Simulation summary

Q: What does RPBE-D3//r²SCAN+rVV10 give for HCl on β-Si₃N₄(0001) (6.0 Cl/nm², 6.0 NH/nm²) (not dissociated, surface concentration 0.67E14 cm-2) (remark: not checked against measurements)?
A: The adsorption energy, negative when adsorption is favourable is -0.17 eV.

Q: What does HSE06 hybrid DFT give for interstitial Fe in wurtzite GaN (P63mc) (charge +2, spin 2, about Cs symmetry, nucleus: N with 1 Fe at 1.93 Å and 4 Ga at 1.99 to 2.20 Å, 1.93 Å from the atom with the most spin)?
A: The isotropic hyperfine parameter A_iso of ¹⁴N is 4.54 MHz, the nitrogen-14 anisotropic hyperfine parameter (A∥ − a)/2 is 0.17 MHz, the CQ(¹⁴N) is -0.29 MHz, the quadrupole asymmetry parameter is 0.37, the N↑ − N↓ in the atom's Voronoi cell is 0.177 electrons and the l = 0 projected spin population in the atom's PAW sphere is 0.008 electrons.